Q: What does DFT-PBE give for the indium aluminum antimonide InAlSb2 [R3m] (shear strain of +6.75% between the [1-100] and [0001] directions) (remark: without LO-TO splitting)?
A: The top zone-centre optical mode is 297 1/cm.

Task: estimate the PET-OMat-S (machine-learned potential) result for C16 Zr2Rh (-2.25% (001) biaxial strain, out-of-plane dimension fixed) (remark: without LO-TO splitting).
Answer: top zone-centre optical mode 222 1/cm